DFT results

| Formula | System | Theory | Remark | Result |
|---|---|---|---|---|
| solid In2(C4H10N2O2)(Me)4 (C4H10N2O2 has SMILES CN([O-])CCN(C)[O-]) | molecular crystal, space group Pbcn, 4 formula units per primitive cell, hypothetical packing copied from the Ga analogue | rev-vdW-DF2 | this method missed its lab check on differences between like compounds; the real compound may be bridged, and far less volatile; this functional's sublimation energies depend on the pseudopotentials | static sublimation energy (no vibrations) 108.8 kJ/mol; sublimation enthalpy at 298 K (estimated as the static energy minus 2RT) 103.8 kJ/mol; energy to separate the crystal into unrelaxed molecules 114.0 kJ/mol; energy change of a free molecule on relaxing from its shape in the crystal -5.3 kJ/mol |
| Mg on Zn's site with added H near the interface of amorphous HfO2 on amorphous InGaZn4O7 | 2.3 Å into the amorphous InGaZn4O7 from interface 1 | r²SCAN | one site in one model; shallow levels aren't counted | stable charge across the gap of amorphous InGaZn4O7 1 e |
| clean (0001)-oriented α-Al2O3 slab | reaction Al(OCH3)* + CH3OH(g) → Al(OCH3)2* + H* (on O) at a top Al atom (originally bonded to 3 O), 1.37 nm² cell | rev-vdW-DF2//r2SCAN+rVV10 | not checked against measurements | reaction energy of the ligand's uptake -2.32 eV |
| bare a-InGaZnO4 surface | surface O atom (bonded to Ga, Zn and In; 2.1 Å below the surface's top heavy atom) | PBEsol ΔSCF on r2SCAN+rVV10 geometries | its lab check passed, but had no case like this; one small patch, and a learned potential made the glass | core-level O 1s binding energy (from the vacuum level, calibrated to one measured line) 536.56 eV; core-level O 1s binding-energy shift (relative to the substrate's own line) 0.47 eV |